Calculated properties

Crystal; Symmetry; Case; Theory; Remark; E_m (3D diffusion, without ZPE) [eV]; Migration energy E_m for three-dimensional diffusion including r2SCAN ZPE [eV]
trinickel silicide (Ni₃Si); Pm3̄m, cubic; interstitial Br diffusion, host Si pushed off its site and replaced by Br in the relaxed initial state; PBEsol on rescaled r2SCAN geometries; "not checked against measurements; the small cell strains the interstitial, raising its energy; the small cell strains the saddle, raising its energy; reaching this path from the most stable site may cost more"; 0.59; 0.59
molybdenum phosphide (MoP); P6̄m2, hexagonal; interstitial F diffusion; PBEsol on rescaled r2SCAN geometries; not checked against measurements; 2.22; 2.20
iridium monosilicide (IrSi); Pnma, orthorhombic; interstitial Br diffusion, host Si pushed off its site and replaced by Br in the relaxed initial state; r2SCAN+rVV10 on rescaled r2SCAN geometries; "not checked against measurements; the lowest interstitial has a host atom off its site, which may take a high barrier to reach; the small cell strains the interstitial, raising its energy; the small cell strains the saddle, raising its energy"; 1.63; 1.62
ScAl; Pm-3m; S migration by the interstitial mechanism; RPBE on rescaled r2SCAN geometries; "not checked against measurements; the whole cell distorts at a saddle, so it may depend much on the cell's size"; 0.98; 0.95